{"formula": "ordered AlSb0.5As0.5", "sg": "P-4m2", "case": "Ti-on-Al substitution (TiAl), atomically ordered alloy", "xc": "DD-RSH-CAM", "d_min(Ti–As), q = +1 [Å]": 2.49, "Δr(Ti) from the lattice site, q = +1 [Å]": 0.14, "d_min(Ti–As), q = 0 [Å]": 2.55, "Δr(Ti) from the lattice site, q = 0 [Å]": 0.21, "d_min(Ti–As), q = -1 [Å]": 2.61, "Δr(Ti) from the lattice site, q = -1 [Å]": 0.14}